We ran GGA-PBEsol on B_N (next to 4 Hf, 1 Mo and 1 Ti) in hafnium titanium molybdenum nitride Hf2TiMoN2 (space group Amm2) (substitution level 1/8) and found that its density of states within about 0.4 eV of the Fermi level is 0.545 states/eV per atom.
We ran r2SCAN+D3(BJ)-ATM on a (10-10) slab of intermetallic Mg3RhAg2 (space group P-3m1) (3.9 Å thick film) (remark: doubtful) and found that its work function is 3.3 eV.
We ran HSE12s on the cesium rubidium iodide Cs2RbI3 (space group Immm) and found that its calculated smallest direct gap is 4.801 eV and its hole mass (harmonic mean over directions) is 1.396 m_e.
We ran HSE on the (110) surface of InAlAsSb (space group Pmn21) (7.5 Å film) and found that its calculated smallest direct gap is 1.782 eV.
When neutral v_S (site 2 of 2) in Cu2BaGeS4 (space group P3121) (vs. pure elements, 24 atoms/cell) is calculated with PET-OMat-S (machine-learned potential), the defect formation energy is 1.7 eV.
We ran HSE on Ga4Se3S2 (space group C2/m) and found that its calculated band gap is 0.0 eV.
When the palladium platinum germanide PdPtGe (space group P4/nmm) is calculated with HSE (remark: doubtful: it includes the strain energy of another functional's geometry), the energy of formation is -0.6 eV/atom.
When Re_Mo (next to 8 Mo and 4 Ni) in intermetallic Mo6PtNi (space group P4/mmm) (substitution level 1/24) is calculated with HSE03, the density of states within about 0.4 eV of the Fermi level is 0.677 states/eV per atom.
When Ca3SrSiGe (space group Pm) is calculated with HSE, the energy of formation is -0.6 eV/atom.
We ran GGA-PBEsol on the magnesium yttrium carbide Mg2Y6C (space group C2/m) and found that its density of states within about 0.2 eV of the Fermi level is 1.041 states/eV per atom.
We ran r²SCAN on a (001) slab of intermetallic Pt2NiCu3 (space group I41/amd) (5.5 Å thick film) (remark: doubtful: the cells may be in different spin or electronic states, so their differences needn't come from the stated change) and found that its surface energy is 1.8 J/m2.
When a sheet of NiCl2 (space group P63mc) (3 layers) is calculated with MS2 (remark: doubtful), the mean electron mass is 1.36 m_e.
When neutral Ti_W (next to 8 W) in intermetallic TiW3 (space group Fm-3m) (calculated in a cell of 32 atoms) is calculated with HSE, the density of states within about 0.4 eV of the Fermi level is 0.768 states/eV per atom.
We ran SCAN+rVV10 on a (100) slab of Al5P4Sb (space group I-4) (4.4 Å thick film) (remark: doubtful: it includes the strain energy of another functional's geometry) and found that its surface energy is 1.3 J/m2.
When intermetallic CaCd2 (space group P63/mmc) is calculated with r²SCAN, the lattice constant a is 6.048 Å, the lattice constant c is 9.447 Å, the density is 5.880 g/cm³, the mean distance to the nearest neighbour is 3.099 Å and the shortest distance between two atoms is 2.950 Å. In experiments on CaCd2 (P63/mmc), a = 5.993, c = 9.654 Å (C14).
We ran r2SCAN+SOC on Ge substituting for Si (13-fold site) in Zr5Si4 (space group P63/mcm) (1 in 16) (remark: doubtful: it includes the strain energy of another functional's geometry) and found that its substitution energy is -0.1 eV.
We ran r²SCAN on Y2NBr3 (space group C2/m) and found that its mean distance from Br to its 3 nearest neighbours is 2.943 Å.
When neutral v_In (site 1 of 3) in GaIn3P2Sb2 (space group Pm) (calculated in a cell of 32 atoms) is calculated with GGA-PBEsol, the density of states within about 0.4 eV of the Fermi level is 0.188 states/eV per atom.
When a two-dimensional crystal of HgTeCl (space group P-1) (3-layer) is calculated with HSE06+D3, the cleavage energy is 0.3 J/m2.
When a (110) slab of vanadium indium fluoride VInF3 (space group C2/m) (11.1 Å thick film) is calculated with vdW-DF, the calculated band gap is 0.0 eV.
When a (110) slab of magnesium cobalt arsenide MgCoAs (space group Pnma) (10.1 Å thick film) is calculated with r2SCAN+rVV10 (remark: doubtful), the work function is 4.0 eV.
When VPt3S3Se5 (space group Cm) is calculated with r²SCAN, the calculated band gap is 0.0 eV.
We ran GGA-PBEsol on Ge_Mn in τ-manganese aluminum (space group P4/mmm) (substitution level 1/16) and found that its density of states within about 0.4 eV of the Fermi level is 0.597 states/eV per atom, its spin polarisation near the Fermi level is -35.22 %, its net spin moment of the cell is 33.34 μB and its largest spin moment on one atom is 2.334 μB.
We ran HSE on a (110) slab of palladium silver oxide Pd4AgO8 (space group C2/m) (5.2 Å thick film) and found that its work function is 6.4 eV.